First-principles data

hexagonal WZrC2 (P-6m2)
functional: PET-OMAD-S (machine-learned potential)
wavenumber of the lowest-lying optical phonon at the Brillouin zone centre (negative if imaginary): 147.9 1/cm